Formula & Symmetry & Theory & Result \\
\hline
ordered In$_{0.75}$Al$_{0.25}$P$_{0.25}$Sb$_{0.75}$ & R3m & DFT (PBEsol) & mean atomic volume 24.4 Å^3/atom \\
akimotoite (magnesium metasilicate) & R$\bar{3}$ & DFT (PBEsol) & E − E(Imm2) -134.3 meV per atom \\